Calculated properties

vacant O site near the amorphous HfO2/monolayer WS2 interface, 3.2 Å into the amorphous HfO2 from interface 1, at a site bonded to 3 Hf by r²SCAN+rVV10 (remark: one site in one model; a lower structure may be missing; the same calculation in HSE06 missed its lab check) → defect level (+2/+1) above the valence band edge of monolayer WS2 1.37 eV